Computed values

CHf₂Tl MAX phase, (101̄0) face, 14.3-Å-thick slab by DFT (r2SCAN) → work function 3.69 eV
Fe₂Pt, (001)-oriented slab, ≈11-Å-thick layer by DFT (PBEsol) → cell length a 3.687 angstrom, lattice parameter b 3.687 angstrom, mean distance to the closest neighbouring atom 2.542 angstrom, thickness between the outermost atoms 9.254 angstrom
Ni₅Si in Cmmm, (010) face, 15.3-Å-thick slab by DFT (PBEsol) → magnetic moment per atom 0.12 Bohr magnetons per atom
Pt₃Zn₂ in R3̄m, (0001) face, 10.6-Å-thick slab by hybrid DFT (HSE06) (remark: doubtful: it includes the strain energy of another functional's geometry) → γ_surf 1.08 J/m²
Li2CdSiTeSe3 in Cm by hybrid DFT (HSE06) → calculated bandgap 2.33 eV
CuCd2InS4 in I-42m, (100) surface, 14.1 Å film by vdW-DF2 (remark: doubtful: it includes the strain energy of another functional's geometry) → γ_surf 0.76 J/m²
IrPd₃Pt₄ in I4/mmm, (100) face, 7.8-Å-thick slab by DFT (LDA) (remark: doubtful: it includes the strain energy of another functional's geometry) → γ_surf 2.64 J/m²
Te₂Zr in R3̄m by r2SCAN+D3(BJ) → N(E) within ~0.2 eV of EF 0.217 states/eV per atom, average electron speed at the Fermi level 4.282 10⁵ m/s